{"compound": "low-density amorphous InGaZnO₄ (4.75 g/cm³)", "system": "O atom (bonded to 1 In and 2 Ga; to 1 In, 1 Ga and 1 Zn without the defect; 1.56 Å from the defect) at an O vacancy (charge 0; the missing O was bonded to 2 Ga and 1 Zn; nearest metals Ga at 2.1 Å, Ga at 2.4 Å, Zn at 2.6 Å, In at 3.6 Å and In at 3.6 Å)", "method": "r²SCAN", "remark": "such values missed their lab check; a learned potential made the glass", "nuclear quadrupole coupling constant C_Q of ¹⁷O [MHz]": 5.72, "EFG tensor asymmetry": 0.50}